[PBE0] MgHg₂S₃ (Imm2): calculated minimum direct band gap = 2.13 eV, calculated fundamental gap including spin–orbit effects = 2.12 eV, calculated density = 5.83 g/cc, decomposition energy (negative if stable) = 11 meV atom⁻¹